Computed values

a-HfO<sub>2</sub> with an OH site density of 6.7 sites/nm², reaction O-H* + HfCp2Cl2 → O-Hf(C5H5)2Cl* + HCl (HfCp2Cl2 = dichlorobis(cyclopentadienyl)hafnium) at a full inhibitor layer of (dimethylamino)trimethylsilane (bound by SiMe3(NMe2) + H* → SiC3H9* + C2H7N; 2.5 per nm²), 1.19 nm² periodic slab model; r²SCAN+rVV10 (remark: one patch of a glass that a learned potential made); interatomic distance between the reacting hydrogen and chlorine atoms at the transition state 2.23 Å; interatomic distance between the reacting hafnium and oxygen atoms at the transition state 3.10 Å; interatomic distance between the reacting oxygen and hydrogen atoms at the transition state 0.97 Å; interatomic distance between the reacting hafnium and chlorine atoms at the transition state 2.51 Å